Task: estimate the GGA-PBEsol result for InSnO3 in P-31m (remark: without LO-TO splitting).
Answer: highest zone-center phonon frequency 683 cm-1

Task: estimate the GGA-PBEsol result for Al3MoRu2 in P4/mmm (remark: without LO-TO splitting).
Answer: highest zone-center phonon frequency 362 cm-1